DFT results

compound	space group	system	functional	remark	result	lab value
Ag4Au4Al	Cm	-	EAM (force field)	-	volume 16.8 Å³ per atom	-
YbIr	-	(110) film, thickness ~12 Å, Pd replacing the outermost Ir atoms	HSE	-	work function 3.01 eV	-
ScAl2Te4	Imma	-	PET-MAD-S 1.6 (machine-learned potential)	-	volume 29.5 Å³ per atom	-
(10-10)-oriented In3PAs2 surface	P-3m1	3.4 Å thick film	r²SCAN	-	surface energy 0.53 J/m²	-
AuCu2Zn	Pmmm	-	HSE	-	calculated band gap 0.00 eV	-
(11-20)-oriented YScAu2Ga2 surface	P-3m1	6.6 Å thick film	r²SCAN	-	work function 4.34 eV	-
Ba2Cu6P3	P-62m	-	GGA-PBEsol	without LO-TO splitting	highest zone-center phonon 343 cm⁻¹	-
CsRbMn2Br6	P-6m2	-	PBEsol+DMFT	not the ground state	largest lasting moment of a d shell in the paramagnet 4.860 μB; largest instantaneous moment of a d shell 4.874 μB	-
Mg3Y3Pt2Al	P-62m	-	r²SCAN	-	density of states within about 0.2 eV of the Fermi level 0.670 states/eV per atom	-
Ga7P3As4	Imm2	point defect Sn_Ga (site 4 of 7), 1 in every 14 substituted	HSE	-	calculated widest gap near the Fermi level 1.284 eV; calculated gap between filled and empty levels 0.000 eV	-
Ti5CuAl4	P4/mmm	-	DFT-LDA	doubtful: it includes the strain energy of another functional's geometry	formation energy -0.36 eV per atom	-
K2As3	Fmmm	neutral K vacancy (10-fold site), 30-atom cell, K-rich	r²SCAN	-	formation energy 2.21 eV	-
Ba4SnPbBi5	Pm	-	r2SCAN+rVV10+SOC	doubtful: it includes the strain energy of another functional's geometry	energy of mixing from Ba4Sn2Bi5 and Ba4Pb2Bi5 in the P2/m structure 2.089 meV/atom	-
WAlO4	C2/m	point defect Sb_W, 1 in every 6 substituted	HSE	doubtful	net spin moment of the cell 1 μB	-
Zr2TiNbN4	P4mm	neutral point defect V_Ti, cell size N_atoms = 32	HISS	-	density of states within about 0.4 eV of the Fermi level 0.285 states/eV per atom	-
Mg2Pt3Al	Cmmm	(010) surface, 6.2 Å film	r²SCAN	-	mean distance to the nearest neighbour 2.637 Å; distance between the film's outermost nuclei 4.470 Å; shortest distance between two atoms 2.529 Å	-
Rh6Sn6SbS5	P-1	middle pair	HSE	doubtful: it includes the strain energy of another functional's geometry	interaction energy of the pair (negative for attraction) 0.170 eV	-
La2CoCuC	P4/mmm	neutral Co interstitial, 30-atom cell	DFT-LDA	-	density of states within about 0.4 eV of the Fermi level 0.596 states/eV per atom	-
CaAg2ZnF8	C2/m	neutral point defect Cu_i, 24-atom cell, μi = μi(pure element)	MACE-MPA-0 (machine-learned potential)	-	formation energy -1.24 eV	-
Au4Ag2Cd2Sn	C2/m	-	BEEF-vdW	-	formation energy -0.08 eV per atom	-
Mg3Pt2Sn2	P6_3/mmc	point defect Cu_Mg (11-fold site), 1 in every 18 substituted	PET-MAD-S 1.6 (machine-learned potential)	-	substitution energy 0.52 eV	-
(10-10)-oriented Li2BaMg2Si2 surface	R-3m	6.5 Å thick film	HSE	-	work function 3.18 eV	-
half-Heusler TiPtGe	F-43m	point defect Mo_Pt, 1 in every 8 substituted	GGA-PBEsol	doubtful: the moment doesn't fit the electron count, so bands are partly filled on this k-mesh	net spin moment of the cell 2.754 μB; largest spin moment on one atom 0.432 μB	-
lanthanum(III) oxide (La2O3)	R-3c	-	HSE	-	calculated band gap 5.24 eV	La2O3 (P-3m1): band gap 5.5 eV
Hf2TiSiO8	I-4m2	Sb substituting for Ti, 1 in 4	r2SCAN+D3(BJ)-ATM	-	net spin moment of the cell 1 μB; largest spin moment on one atom 0.137 μB	-
BaPd2SnSb	P4/nmm	(100) surface, 4.7 Å film	HISS	doubtful: it includes the strain energy of another functional's geometry	surface energy 0.72 J/m²	-
Sc3Rh4Ga	R-3m	point defect Pt_Rh (8-fold site), 1 in every 16 substituted	MS1	doubtful: it includes the strain energy of another functional's geometry	substitution energy -0.04 eV	-
(100)-oriented Cu2InAlS4 surface	I-42m	10.8 Å thick film	r²SCAN	-	surface energy 0.95 J/m²	-
PrTlMo2O8	P4/nnc	-	r²SCAN	-	largest spin moment on one atom 1.826 μB	-
(100)-oriented CsAlH2 surface	Cmcm	8.9 Å thick film	HSE	-	distance between the film's outermost nuclei 8.354 Å; shortest distance between two atoms 1.661 Å	-
Cu2MoBr6	R-3	sheet, 1 layer	rVV10	-	cleavage energy 0.34 J/m²	-
AgSn2TeSe3	R-3m	neutral point defect Sn_Te, cell size N_atoms = 28	r²SCAN	-	density of states within about 0.4 eV of the Fermi level 0.301 states/eV per atom	-